P-6m2 NbN(10-10) on Fm-3m Pd(100); r2SCAN+rVV10; work of separation: 2.72 J m⁻²; minimum atom–atom distance between film and substrate: 2.03 Å; CPD: 0.356 eV
Al2Ga2La (I4/mmm); r2SCAN; shear modulus μ: 37 GPa; Young's modulus (Y): 96 GPa